Simulation summary

rev-vdW-DF2 gives Li4Ag3AuS4 (C2/m) (remark: doubtful: it includes the strain energy of another functional's geometry) an energy of mixing from LiAgS and LiAuS in the Cmme structure of -4.522 meV/atom.